Hf_Mo point defect in suspended monolayer 2H-MoS2 by DFT-HSE06 (remark: such sites, shapes and spins missed their lab check) -> shortest Hf–S bond length, charge state +1 2.50 Å, Bader charge of the Hf atom in charge state +1 2.03 e, shortest Hf–S bond length, charge state 0 2.49 Å, Bader charge of the Hf atom in charge state 0 2.01 e, net spin polarization N_↑ − N_↓ in the -1 charge state 1 μB, shortest Hf–S bond length, charge state -1 2.47 Å